Calculated properties

We ran HSE06 on interstitial O near the interface of amorphous Al2O3 on bixbyite In2O3(001) (0.4 Å into the amorphous Al2O3 from interface 2, bonded to 2 Al + 1 In at charge +2, bonded to 4 Al at charge -2) (remark: one site in one model; its depth differs with its charge) and found that its net spin moment (charge state -2) is 0.00 μB, its length of the O atom's shortest bond, to Al (charge state -2) is 1.780 Å and its intrinsic atomic orbital (IAO) charge of the O atom (charge state -2) is -0.88 e.
We ran r²SCAN on an In atom (bonded to 6 O; 3.44 Å from the defect) at interstitial H (charge -1; as H on metal; nearest metals In at 1.9 Å, In at 2.0 Å, Zn at 2.7 Å, In at 3.2 Å and In at 3.4 Å) in amorphous In-Zn oxide (In:Zn = 5:1) (remark: not checked against measurements; a learned potential made the glass; usually not the lowest form at this charge; without the cell's charged background, about 0.2 eV higher per unit of positive charge; with the core hole its sign may differ) and found that its initial-state In 1s binding-energy shift (relative to its element's mean in the defect-free film) is -0.17 eV and its initial-state In 1s binding-energy shift (relative to the same atom without the defect) is -0.06 eV.
We ran ωB97M-V/SMD//B3LYP-D4 with no outer waters on the aqueous [Fe(CH2N5)2(H2O)4] complex (octahedral, quintet, ligand bound by 2 ring N; ligand, in any protonation state: 5-aminotetrazolate) and found that its intrinsic atomic orbital charge on Fe is 1.40 e, its mean intrinsic atomic orbital charge per 5-aminotetrazolate ligand is -0.78 e, its mean intrinsic atomic orbital charge per water ligand is 0.04 e, its intrinsic atomic orbital charge on the most positive H is 0.430 e and its spin population on Fe is 3.78.
We ran rev-vdW-DF2//r2SCAN+rVV10 on the reaction GeCl4(g) + H* → GeCl3* + HCl(g) (exchange with a surface group; the two bonds swap partners) at a surface Ge atom next to Ge on 2×1-reconstructed silicon (001) surface passivated with hydrogen (computational cell spanning 2.36 nm^2) (remark: not checked against measurements) and found that its adsorption energy before reaction (negative if bound) is -0.34 eV and its reaction energy (from the separated reactants to the separated products) is -0.54 eV.
When a C atom (bonded to 3 H and C; one of 2 alike) of intact adsorbed AlMe2(OiPr) on clean (111) surface of copper (adsorbed at an areal density of 0.67/nm²) is calculated with PBEsol ΔSCF on r2SCAN+rVV10 geometries (remark: not checked against measurements), the core-level C 1s binding-energy shift (relative to C bonded to 3 H and C in gaseous AlMe2(OiPr), after adding the adsorbate-free surface's work function) is -1.13 eV.
We ran r2SCAN on r2SCAN+rVV10 geometries on the reaction Si-N + HBr → Si-Br + H-N of one molecule with one Si-N bond in Si-rich a-SiN:H with 13 at.% H (Si52N56H16 model) (at one 1.74 Å bond picked for a low transition state and for a low product, with the attacked Si bonded to 2 N and 2 Si, and the leaving N to 1 H and 2 Si at angles of 113° and 138° to the bond) (remark: barely checked against measurements; the glass is a bond-switching model; probably about 0.2 eV too low, to judge by coupled cluster on molecules; the attacked bond doesn't fully break) and found that its transition-state energy (relative to the free gas and the empty glass) is 0.29 eV and its activation barrier (from the molecule's lowest state beside the bond) is 0.26 eV.
When substitutional ruthenium on the aluminum site in alpha-Al2O3 (q = -2, S = 1/2, approximately C1 symmetry) is calculated with HSE06 (remark: this charge is never the stable one), the net spin on all the Al atoms is 0.00 electrons, the net spin on all the O atoms is 0.18 electrons and the net spin on all the Ru atoms is 0.81 electrons.
When the V_Ta–He complex in trigonal Ta2N (space group P-31m) (He in 3-fold N coordination) is calculated with r²SCAN, the Bader charge of He is -0.08 e and the Bader volume of He is 5.6 Å³.
We ran HSE06 band edges on the r2SCAN+rVV10 line-up on a short-circuited Pd(111)/Hf0.5Zr0.5O2(001)/Pd(111) capacitor with a polar Pca2_1 film (monodomain ordered-alloy ferroelectric 8 cation layers thick, fcc Pd constrained to its in-plane lattice, abrupt interfaces, polarization with respect to Fm-3m fluorite) (remark: this method missed its lab check; the electrode is strained by up to 5.4%) and found that its electron barrier (interface that the polarization points away from) is 2.77 eV, its electron barrier (interface that the polarization points toward) is 3.43 eV, its hole barrier (interface that the polarization points away from) is 2.99 eV and its hole barrier (interface that the polarization points toward) is 2.34 eV.
We ran optB88-vdW//rev-vdW-DF2 on the dissociation of adsorbed RhCl(PF3)2 into adsorbed Rh(PF3)2 and Cl on O-precovered Rh(111) (5.1 O atoms per nm²) (periodic surface cell of 1.57 square nanometres) (remark: the same calculation in rev-vdW-DF2 missed its lab check on clean surfaces' barriers; the barrier may be too high, as the path starts above the reactants' lowest state) and found that its activation barrier from the adsorbed reactant is 0.45 eV, its energy of the transition state relative to the gas-phase reactant is -2.33 eV and its energy of the transition state less that on the clean surface, both relative to the gas is 1.01 eV.
We ran optB88-vdW//rev-vdW-DF2 on the reaction Ru(C2H5)Cp(CO)2* → Ru(C2H4)Cp(CO)2* + H* on Ru(10-15) precovered with 11.8 H per nm² (periodic surface cell of 1.69 square nanometres) (remark: the same calculation in rev-vdW-DF2 missed its lab check on clean surfaces' barriers; the barrier may be too high, as the path starts above the reactants' lowest state) and found that its activation barrier from the adsorbed reactant is 1.45 eV and its energy of the transition state relative to the gas-phase reactant is -0.45 eV.
We ran transition-state theory on HSE06-D3(BJ)//r2SCAN+rVV10 with a ωB97M-V cluster correction on the reaction O-Y(C5H5)2* + H2O → O-Y(C5H5)(OH)* + CpH (co-reactant's ligand exchange; following O-H* + YCp3 → O-Y(C5H5)2* + CpH; the grafted Y is bonded to one O and one OH of the surface) on OH-terminated α-cristobalite SiO2(101) with 4.9 OH nm⁻² as single silanols (computational cell spanning 1.63 nm^2) (remark: r2SCAN+rVV10 missed its lab check on barriers; the products lie above the transition state) and found that its log10 of the rate of crossing the barrier in s⁻¹ (from the gas at 1 Torr, per free site, 300 °C) is 0.3, its log10 of the rate of crossing the barrier in s⁻¹ (from the gas at 1 Torr, per free site, 400 °C) is 0.6, its log10 of the rate constant of crossing the barrier in s⁻¹ (from the adsorbed state, 100 °C) is -3.8, its log10 of the rate constant of crossing the barrier in s⁻¹ (from the adsorbed state, 200 °C) is -0.6, its log10 of the rate constant of crossing the barrier in s⁻¹ (from the adsorbed state, 300 °C) is 1.5 and its log10 of the rate constant of crossing the barrier in s⁻¹ (from the adsorbed state, 400 °C) is 2.9.
We ran r2SCAN on HSE06 geometries on Fe on Ga's site in beta-Ga2O3 (space group C2/m) (charge -1, spin 2, on the Ga site with 6 O at a mean 2.00 Å, about Cs symmetry, nucleus: Ga with 4 O at 1.80 to 1.88 Å, 3.28 Å from the atom with the most spin, mean of 2 alike) and found that its quadrupole coupling eQVzz/h of ⁶⁹Ga is -20.6 MHz and its net spin on the atom (in its Voronoi cell) is 0.003 electrons.
We ran r2SCAN with a full core hole on an O atom (neighbours Zn at 1.91 Å (which has 4 O), Zn at 1.96 Å (3 O), Zn at 2.00 Å (4 O), Zn at 2.14 Å (4 O); 2.91 Å from the defect) at an O vacancy (charge +2; the missing O was bonded to 3 Zn; nearest metals Zn at 1.8 Å, Zn at 1.9 Å, Ga at 3.0 Å, Ga at 3.1 Å and Ga at 3.2 Å) in a-Ga-Zn-O (cation ratio Ga:Zn = 1:2) (broadened by 1 eV, energy scale aligned to the experimental peak of ZnO) (remark: such values missed their lab check; a learned potential made the glass; includes a lasting rearrangement of the glass) and found that its peak energy of the O K-edge absorption (5th of 5 peaks) is 546.7 eV.
We ran r2SCAN+rVV10 on a Cl atom (in Cl5Si2; bonded to Si) of the adsorbed product of the step O-H* + Si2Cl6 → O-Si(SiCl3)Cl2* + HCl (SiCl3 = trichlorosilyl) on hydroxylated h-La2O3(0001) with 10.0 OH nm⁻² (adsorbed at an areal density of 0.83/nm²) (remark: one of several forms of this termination; the surface is metastable, as it has a lower form; the product may have lower forms) and found that its bond length Cl-Si is 2.17 Å and its height above the adsorbate-free surface's top heavy atom is 4.0 Å.
When Si3H8* → SiH3SiH2SiH2* + H*, Co/Si-terminated CoSi(100), 3.2 Me-amd nm⁻² precoverage (1.56 nm² cell, Me-amd: N,N'-dimethylacetamidinate) is calculated with RPBE//rev-vdW-DF2 (remark: the layer has a lower arrangement that the search missed; the clean surface's cell may differ in width; the clean surface's value is doubtful), the energy of the transition state less that on the clean surface, both relative to the gas is 3.43 eV.
We ran r2SCAN+rVV10 on La,Cl-codoped polar orthorhombic ZrO2 (Pca2₁) with La on 3.12% of cation sites and Cl on 1.56% of anion sites (fully relaxed, one Zr31LaO63Cl SQS, uniform switching through the tetragonal P4_2/nmc structure) (remark: this method missed its lab check; real films switch at far lower fields) and found that its intrinsic coercive field from the path's steepest slope (forward) is 11.6 MV/cm and its intrinsic coercive field from the path's steepest slope (backward) is 10.8 MV/cm.
We ran PBEsol ΔSCF on r2SCAN+rVV10 geometries on a Cl atom (bonded to Ta, and to Ga of the surface; one of 4 alike) of intact adsorbed TaCl5 on clean (10-10)-oriented GaN surface (adsorbed at an areal density of 1.01/nm²) (remark: its lab check passed, but had no case like this; partly dissociated, with a bond stretched by over 18%) and found that its core-level Cl 2p3/2 binding energy (from the vacuum level of the adsorbate-free surface, calibrated to one measured line) is 204.11 eV.
When As on Ga's site at the perfect screw dislocation in GaP (space group F-43m) (Burgers vector 1/2⟨110⟩, line along ⟨110⟩, core structure: glide set, reconstructed with a double period, one defect per 15.4 Å of line) is calculated with r²SCAN (remark: this method missed its lab check in Si), the binding energy to the dislocation (positive if they attract, Fermi level at mid-gap, charge 0 at the core and +1 in the bulk) is 1.53 eV, the binding energy to the dislocation (positive if they attract, charge +2) is 1.50 eV, the binding energy to the dislocation (positive if they attract, charge +1) is 1.28 eV, the binding energy to the dislocation (positive if they attract, charge 0) is 1.47 eV and the binding energy to the dislocation (positive if they attract, charge -1) is 2.21 eV.
We ran r2SCAN+rVV10 on the reaction Cl(surface) + HF(g) → F(surface) + HCl(g) on Ge(100)-(2×1), with one Cl on each dimer atom, after replacing 4.7 Cl per nm² by F (1.28 nm² cell) (remark: this method missed its lab check on metals) and found that its mean reaction energy (from zero up to this coverage) is 0.34 eV and its mean reaction energy (from 3.1 per nm² up to this coverage) is 0.34 eV.
We ran PBEsol + non-self-consistent spin-orbit coupling on rescaled r2SCAN geometries on a suspended (100)-oriented film, 0.44 nm in thickness, of cubic TaN (space group Fm-3m) (2-monolayer film, J ∥ [001], 300 K) (remark: not checked against measurements) and found that its ballistic conductance per width (Fermi level shifted by -0.2 eV) is 7.72 G₀/nm, its ballistic conductance per width (Fermi level shifted by -0.1 eV) is 8.17 G₀/nm, its ballistic conductance per width (Fermi level shifted by +0.1 eV) is 8.94 G₀/nm and its ballistic conductance per width (Fermi level shifted by +0.2 eV) is 9.00 G₀/nm.
We ran B3LYP-D4/C-PCM on the second transition state (TS2) of Mo–N bond cleavage by H3PO4 in water, MoO2(OH)–NHMoO2OH cluster model of the oxidised molybdenum nitride surface (3 further explicit waters, etchant at 1 mol/L, a path on which the metal first binds the new group; at this point: H transfer) and found that its Mo-N distance (bond to the leaving group) is 2.210 Å and its magnitude of the imaginary frequency is 373 cm-1.
When SiCl3CH3 on a C54 TiSi2(131) surface terminated by both Si and Ti atoms (indexed with a < b < c) is calculated with rev-vdW-DF2 (remark: this method missed its lab check on binding energies), the harmonic free energy of adsorption at 10 Pa (200 °C) is 0.27 eV, the harmonic free energy of adsorption at 10 Pa (300 °C) is 0.51 eV and the harmonic free energy of adsorption at 10 Pa (400 °C) is 0.75 eV.
We ran LAK on r2SCAN geometries on an O atom (neighbours Ga at 1.83 Å (which has 3 O), Ga at 1.87 Å (4 O), Zn at 2.12 Å (4 O); 2.51 Å from the defect) at an O vacancy holding one H (charge 0; as H on metal; the missing O was bonded to 1 In, 1 Ga and 2 Zn; nearest metals Zn at 2.0 Å, Zn at 2.0 Å, Ga at 2.5 Å, In at 2.6 Å and Ga at 3.3 Å) in amorphous InGaZnO4 (remark: a learned potential made the glass; this form is never the stable one in HSE06) and found that its net s spin on the atom (in its PAW sphere) is 0.007 electrons and its net p spin on the atom (in its PAW sphere) is 0.087 electrons.
When the band of the Hf-Cl stretch of Cl bonded to Hf (mixed with the Hf-O stretch of OH bonded to two Hf; one mode per cell) at the reacting site before the step O-H* + (O)2HfCl2* → (O)3HfCl* + HCl (earlier: HfCl4 binds at O-H and loses Cl as HCl, then the grafted group loses Cl as HCl to another O-H; one surface proton had also moved) on hydroxylated monoclinic HfO2(001), with 7.6 bridging OH per nm² (1.1 nm² cell) is calculated with PBEsol (remark: not checked against measurements; less sure, as it couples to atoms that were held), the infrared intensity (per cell, field normal to the surface) is 15 km/mol.
We ran rev-vdW-DF2 on HfCp(NMe2)3 adsorbed on bare CoSi2(111), ending in a Si-Co-Si trilayer (associative (non-dissociative) adsorption at 0.91 nm⁻²) (remark: not checked against measurements; partly dissociated, with a bond stretched by over 18%) and found that its adsorption energy (negative if bound) is -2.16 eV.
We ran HISS on interstitial hydrogen near the interface between amorphous HfO2 and the underlying amorphous SiO2 (4.0 Å from interface 1 in a-HfO2, bonded to 1 O for q = +2 and to 3 Hf for q = -1) (remark: one site in one model; the glass itself may hold the carrier; not converged with the cell's size; the same calculation in HSE06 missed its lab check) and found that its transition level above valence band of amorphous HfO2 (+2/+1) is 0.48 eV.
We ran r²SCAN on hexagonal SiC (4H, P6₃mc) with 1.3×10²¹ Tl atoms/cm³ occupying 2.78% of the C positions (r2SCAN cell dimensions of the dopant-free crystal, periodic neutral dopants, h site 4-fold coordinated by Si, local point group 3m, spin-orbit effects excluded) (remark: not checked against measurements; another form is close in energy, and other methods may prefer it) and found that its calculated mean energy of the minority-spin Tl p level in the gap (above the valence band edge) is 1.67 eV, its calculated bottom of the minority-spin Tl p level in the gap (above the valence band edge) is 1.16 eV, its calculated top of the minority-spin Tl p level in the gap (above the valence band edge) is 2.40 eV, its filling of the minority-spin Tl p level in the gap is 75 % and its share on Tl of the minority-spin Tl p level in the gap is 31 %.
We ran r2SCAN+rVV10 on Pt(MeCp)Me3 adsorbed on Si(100)-(2×1), with one NH2 and one H on each dimer, and every NH2 on the same side of the row (associative (non-dissociative) adsorption at 0.85 nm⁻²) and found that its shortest nonbonded distance from adsorbate C to surface H is 2.60 Å and its largest change in Pt-C bond length on adsorption is 0.020 Å.
When an H atom (neighbours In at 1.83 Å (which has 5 O), In at 2.08 Å (5 O), In at 2.37 Å (6 O); nearest O at 2.42 and 2.46 Å) at interstitial H (charge -1; as H on metal; nearest metals In at 1.8 Å, In at 2.1 Å, In at 2.4 Å, Zn at 3.0 Å and Zn at 3.1 Å) in a-In-Zn-O (cation ratio In:Zn = 2:1) is calculated with LAK on r2SCAN geometries (remark: such values missed their lab check, which had only other elements; a learned potential made the glass; usually not the lowest form at this charge), the quadrupole coupling C_Q of ²H is 0.041 MHz and the field-gradient asymmetry η is 0.47.
We ran RPBE//r2SCAN+rVV10 on the reaction GaCl3(g) → GaCl2* + Cl* (dissociative adsorption; GaCl2 goes to the As atom and Cl to the In atom) at a threefold atom at the trench's edge and the dimer atom that it bears (bare In and bare As) on clean InAs(001) β2(2×4) (2.96 nm² simulation cell) (remark: not checked against measurements) and found that its adsorption energy before reaction (negative if bound) is -0.75 eV and its reaction energy (from the separated reactants to the product) is -0.18 eV.
We ran r2SCAN-D4//ωB97X-D3(BJ) on the gas-phase oxidative addition Rh(MeCp) + SiHCl3 → RhH(SiCl3)(MeCp) (remark: the same calculation in ωB97M-V missed its lab check on transition metals' reaction enthalpies; an atom bridges the metal and another atom in the product) and found that its reaction enthalpy at 298 K is -259.1 kJ/mol.